Computed values

Crystal & Symmetry & Method & Remark & Result \\
\hline
orthorhombic strontium hydride (100) with a δ-Ni2Si (100) overlayer & - & r2SCAN+rVV10 with HSE06 band edges & this method failed a lab check: a barrier's change between two metals on one substrate & n-SBH 1.97 eV; p-SBH 2.24 eV \\
YSc0.25In0.75O3/PbTiO3 on Sr0.5Pb0.5TiO3(001) & - & a dielectric-dependent hybrid + spin-orbit coupling & this method failed a lab check: barrier for electrons & conduction band step from YSc0.25In0.75O3 to PbTiO3 -2.10 eV \\
magnesium thioaluminate/SnSb2Te4 vdW heterojunction & - & HSE06 with r2SCAN's spin-orbit shift & - & calculated band gap of SnSb2Te4 0.585 eV; calculated band gap of MgAl2S4 3.02 eV \\
orthorhombic SrGa2Te4 (010)/cubic germanium (111) junction & - & r2SCAN+rVV10 with HSE06 band edges & - & valence band step from Ge to SrGa2Te4 -1.14 eV; conduction band step from Ge to SrGa2Te4 -0.968 eV \\
aluminum arsenide/In0.0625Ga0.9375As0.8125P0.1875 heterojunction (substrate: GaAs(001)) & - & HSE06 + spin-orbit coupling & - & conduction band step from AlAs to In0.0625Ga0.9375As0.8125P0.1875 -0.0645 eV; valence band step from In0.0625Ga0.9375As0.8125P0.1875 to AlAs -0.514 eV; calculated band gap of AlAs 1.97 eV; calculated band gap of In0.0625Ga0.9375As0.8125P0.1875 1.39 eV \\
film of orthorhombic AlInN2 (100) [wurtzite (11-20)] on orthorhombic cesium peroxide (011) & - & r2SCAN+rVV10 & - & work of separation per unit area 0.526 J/m^2; shortest film–substrate distance 2.21 Å; interfacial dipole shift 1.95 eV \\
film of α-Ti3AlC2 (0001) on hexagonal carbon (0001), fit 2 & - & r2SCAN+rVV10 & - & work of separation per unit area 2.18 J/m^2; shortest film–substrate distance 2.20 Å; Φ(Ti3AlC2) − Φ(C) 0.217 eV \\
P-31m Ta2N(0001) on Pm-3m HoMg(111) & - & r2SCAN+rVV10 & - & work of separation per unit area 3.12 J/m^2; shortest film–substrate distance 2.18 Å; Φ(Ta2N) − Φ(HoMg) 2.01 eV \\
film of rhombohedral SrSn2As2 (0001) on rock-salt indium monotelluride (111) & - & r2SCAN+rVV10 & - & work of separation per unit area 0.832 J/m^2; shortest film–substrate distance 3.22 Å; Φ(SrSn2As2) − Φ(InTe) -0.153 eV \\
R-3m KLuS2(10-14) on F-43m GaAs(110) & - & r2SCAN+rVV10 & - & work of separation per unit area 0.548 J/m^2; shortest film–substrate distance 2.42 Å; interfacial dipole shift -1.29 eV \\
HfGe2 on Si(001) & - & r²SCAN & - & interfacial energy 0.675 J/m^2 \\
MnFeGa & Pnma & r²SCAN & - & shear modulus of elasticity 70 GPa; Young modulus 178 GPa \\
Hf2Y2O5Se2 & I4/mmm, tetragonal & DD-RSH-CAM & - & calculated DD-RSH-CAM band gap 3.56 eV \\
film of cubic hafnium nitride (100) on β-CdUO4 (010) & - & r2SCAN+rVV10 & this method failed a lab check: work of separation & work of separation per unit area 3.05 J/m^2 \\
film of orthorhombic dicalcium germanide (100) on γ-AgI (100) & - & r2SCAN+rVV10 & - & work of separation per unit area 1.22 J/m^2; shortest film–substrate distance 2.45 Å; interfacial dipole shift -1.42 eV \\
Fm-3m Ag(100) on Fm-3m PbPo(100) & - & r2SCAN+rVV10 & this method failed a lab check: work of separation & work of separation per unit area 1.07 J/m^2 \\
I41/amd Mo2N(001) on Pa-3 RuSe2(100) & - & r2SCAN+rVV10 with HSE06 band edges & this method failed a lab check: a barrier's change between two metals on one substrate & n-SBH 0.0594 eV; p-SBH 1.17 eV \\
Cmc21 HfGeTe4(010) on I41/amd TiO2(112) & - & r2SCAN+rVV10 & - & work of separation per unit area 0.205 J/m^2; shortest film–substrate distance 2.99 Å; interfacial dipole shift -0.817 eV \\
orthorhombic potassium cuprate(III) (110)/cubic indium phosphide (110) junction & - & r2SCAN+rVV10 with HSE06 band edges & - & valence band step from InP to KCuO2 -2.03 eV; conduction band step from InP to KCuO2 -0.474 eV \\
monolayer PdS2 on In(101) & - & r2SCAN+rVV10 with HSE06 band edges & this method failed a lab check: a barrier's change between two contacts, against spectra & n-SBH 0.442 eV; p-SBH 1.79 eV \\
cubic lanthanum hafnate (110) with a cubic SrMg (110) overlayer & - & r2SCAN+rVV10 with HSE06 band edges & this method failed a lab check: a barrier's change between two metals on one substrate & n-SBH 1.21 eV; p-SBH 4.69 eV \\
I4/mmm Ba2SnO4(001) on Pnnm RuSb2(101) & - & r2SCAN+rVV10 & - & work of separation per unit area 0.673 J/m^2; shortest film–substrate distance 2.15 Å; interfacial dipole shift -2.46 eV \\
film of tetragonal Ti5Si4 (001) on tetragonal Ba2ZnN2 (001) & - & r2SCAN+rVV10 & - & shortest film–substrate distance 1.88 Å; interfacial dipole shift 2.83 eV \\
film of Heusler Co2MnSn (111) on fcc copper (111) & - & r2SCAN+rVV10 & - & work of separation per unit area 3.37 J/m^2; shortest film–substrate distance 2.31 Å; Φ(Co2MnSn) − Φ(Cu) -0.832 eV \\